First-principles data

We ran RPBE on interstitial O at the asymmetric 35.4° grain boundary (1 -4 1)/(-11 -4 5) (Σ27) in bcc Mo (site ranked 36 of 87 from the most stable by a learned potential, 0.79 solute atoms per nm²) (remark: not checked against measurements) and found that its binding energy relative to the solute's most stable bulk Mo site, negative when bound is -1.47 eV.